Simulation summary

Rb5Ce2Cl12 (C2/m)
functional: r²SCAN+U
ΔE_f: -2.32 eV atom⁻¹

CrTa2O5N (Cmmm)
functional: r²SCAN+U
ΔE_f: -2.62 eV atom⁻¹

Ag3AuF8 (C222)
functional: r2SCAN
ΔE_f: -1.19 eV atom⁻¹

Zr4CAs2N (P-3m1)
functional: r2SCAN
ΔE_f: -1.34 eV atom⁻¹

La2Ag4In5 (Immm)
functional: r2SCAN
ΔE_f: -0.36 eV atom⁻¹

Ti2CrNi (P4/mmm)
functional: r2SCAN
ΔE_f: -0.17 eV atom⁻¹

Y2RhAuGa4 (Amm2)
functional: r2SCAN
ΔE_f: -0.80 eV atom⁻¹

RbCN3O6 (P21/c)
functional: r2SCAN
ΔE_f: -0.41 eV atom⁻¹

ScAu4Zn2Al (R-3m)
functional: r2SCAN
ΔE_f: -0.45 eV atom⁻¹

RbMgInBi2 (I-4m2)
functional: r²SCAN+rVV10
ΔE_f: -0.43 eV atom⁻¹

CuIn4 (I4/mmm)
functional: r2SCAN
ΔE_f: -0.03 eV atom⁻¹

ZrTaB2 (Amm2)
functional: r2SCAN
ΔE_f: -0.79 eV atom⁻¹

C48H26S2 (C2)
functional: r²SCAN+rVV10
ΔE_f: 0.17 eV atom⁻¹

SrLa2Fe6Si6 (I4/mmm)
functional: r2SCAN
ΔE_f: -0.40 eV atom⁻¹

BaMgAl3 (I-4m2)
functional: r2SCAN
ΔE_f: -0.23 eV atom⁻¹

CaNi2O4 (P-1)
functional: r²SCAN+U
ΔE_f: -1.63 eV atom⁻¹

C7H9NOS (P21/c)
functional: r²SCAN+rVV10
ΔE_f: -0.14 eV atom⁻¹

PrNiZn (P-62m)
functional: r2SCAN
ΔE_f: -0.33 eV atom⁻¹

Ni6SnSi (P4/mmm)
functional: r2SCAN
ΔE_f: -0.27 eV atom⁻¹

Rh6ZnIn5 (Cmmm)
functional: r2SCAN
ΔE_f: -0.52 eV atom⁻¹

Au3Sb2 (P-3m1)
functional: r2SCAN
ΔE_f: 0.04 eV atom⁻¹

CsMnCl4 (C2/m)
functional: r²SCAN+U+rVV10
ΔE_f: -1.60 eV atom⁻¹

K2ScUTe4 (P2/m)
functional: r²SCAN+rVV10
ΔE_f: -1.35 eV atom⁻¹

YBi3Mo2O12 (C2/c)
functional: r2SCAN
ΔE_f: -2.12 eV atom⁻¹